Simulation summary

crystal; symmetry; functional; result
Ru3Ir4B5; #187; r2SCAN; E_form -0.25 eV/atom
MnZnSn; #129; the learned potential PET-OMATPES, at its own relaxed structure and not DFT's; "volume from machine-learning force field relaxation without DFT refinement 18.53 Å³/atom; formation energy after relaxation with a machine-learned potential only -0.089 eV/atom; energy above the hull after geometry optimization with a machine-learning force field alone 37 meV per atom"